Computed values

Compound  Space group  System  Method  Volume [Å³ per atom]
BAl3P3As  #156  -  GGA-PBEsol  18.8
MgHfTiO5  Cmc21  +1.6% biaxial strain in the (001) plane  GGA-PBEsol  12.5
SiGe7  P-4m2  +1.5% uniaxial strain along [001]  GFN1-xTB (tight binding)  24.2
NbTi2Hf2N5  #166  -1.2% equibiaxial strain in (0001)  HSE  10.4